Computed values

Formula; Symmetry; System; Functional; Remark; Result
clean Si(001)-2×1, with one P atom just under the site; -; reaction SiH2Cl2(g) → SiHCl2* + H* (dissociative adsorption) at the two atoms of one dimer (bare Si and bare Si), 2.36 nm² cell; HSE06-D3(BJ)//r²SCAN+rVV10; "not checked against measurements; its electronic state is in doubt"; "adsorption energy before reaction (negative if bound) -0.58 eV; reaction energy (from the separated reactants to the product) -2.59 eV"
vapor-phase AsH(NH2) splitting into neutral AsH and NH2 fragments; -; -; r²SCAN-D4//ωB97X-D3(BJ); not checked against measurements; bond dissociation energy at 0 K 2.66 eV
V_O near the a-Al2O3/a-InGaZnO4 interface; -; distance to interface 2 = 0.4 Å, in a-Al2O3, nearest neighbors 2 × Al, 2 × In; HSE06; one site in one model; "net spin moment (charge state +1) 1 μB; shortest distance across the vacancy, Al-In (charge state +1) 3.34 Å; largest Hirshfeld spin of one atom, on In (charge state +1) 0.29 μB"
Si2ON2; Cmc2_1; H_O; DD-RSH-CAM; "the carriers may be the host's own; a further charge may be stable; this method missed its lab check"; "highest stable charge 1 e; lowest stable charge -1 e"
uncovered (111) face of rhodium; -; "C atom (in C2H5Zn; bonded to 3 H and C) of reacted ZnEt2 (split into C2H5Zn (on Rh) and C2H5 (on Rh)), at a coverage of 1.01/nm²"; PBEsol ΔSCF on r²SCAN+rVV10 geometries; "its lab check passed, but had no case like this; other products may be lower; the hole is probably overscreened in this small cell; a charge-transfer final state, so the main line may lie higher"; core-level C 1s binding energy (from the Fermi level, calibrated to one measured line) 284.28 eV
aqueous cleavage of the Si-O bond of Si(CH3)3-OSi(OH)3 (a cluster model of a silylated oxide or low-k film) by H2SO4; -; 3 extra explicit H2O, [preassociated etchant] = 1 M, direct route, no adduct; LC-ωPBE-D3(BJ)/SMD//B3LYP-D4; this method missed its lab check; "Gibbs energy barrier at 25 °C (largest rise from the reactants or any minimum reached first) 101.6 kJ/mol; log10 of the Eyring rate per bond in s⁻¹ (25 °C, 1 mol/L of preassociated etchant) -5.0"
elementary step cyclo[C(CHCH2)CHCHCHCHCH]* + O* -> cyclo[C(CHCH)CHCHCHCHCH]* + OH* on the Mo(321) surface; -; -; rev-vdW-DF2; not checked against measurements; reaction energy (each species adsorbed separately) 0.54 eV
a-InGaZnO4 (low density, 4.75 g/cc); -; "Zn atom (bonded to 4 O; to 5 O without the defect; 2.07 Å from the defect) at an O vacancy (charge 0; the missing O was bonded to 1 In, 1 Ga and 2 Zn; nearest metals Zn at 2.1 Å, Ga at 2.2 Å, In at 2.3 Å, Zn at 2.4 Å and Zn at 3.0 Å)"; r2SCAN; "not checked against measurements; a learned potential made the glass; with the core hole its sign may differ"; "initial-state Zn 1s binding-energy shift (relative to its element's mean in the defect-free film) 0.25 eV; initial-state Zn 1s binding-energy shift (relative to the same atom without the defect) 0.68 eV"